Computed values

Crystal, Symmetry, System, Method, Result
Li4NiAl4Si4, P-43m, -, DFT (r2SCAN), V/N 15.8 Å^3/atom
Ag2CdSiTe2Se2, C2, -, G₀W₀@r2SCAN (with r2SCAN's spin-orbit coupling added), smallest direct bandgap in single-shot GW (G₀W₀) with spin–orbit effects 1.31 eV; theoretical energy of the minimum direct gap above E_g in G₀W₀ with SO coupling 0.00 eV
LaTeCl, P4/nmm, "temperature: 300, grain: 20, mass of: Te, mass: 32.0", "Boltzmann equation in the hybrid HSE06, with Te's mass set to 32", "⟨κ_l⟩ (300 K, BTE, HSE06, one element assigned a different mass) 3.20 W/mK; κ_L along the highest-κ_L direction with one element's mass modified (BTE, HSE06, 300 K) 3.45 W/mK; smallest eigenvalue of κ_lat (HSE06, phonon BTE, T = 300 K, one element's mass altered) 2.70 W/mK; lattice thermal conductivity anisotropy ratio κ_max/κ_min at room temperature (BTE, HSE06, one element's mass changed) 1.27; average isotopically pure lattice thermal conductivity at room temperature (BTE, HSE06, atomic mass of one element changed) 3.23 W/mK; phonon ⟨Γ/ω⟩ at room temperature (HSE06, BTE, modified mass for one element) 2.32 %"
Li2Cd5O5, P3m1, -, DFT (r2SCAN), net magnetic moment μ 0.00 μB per atom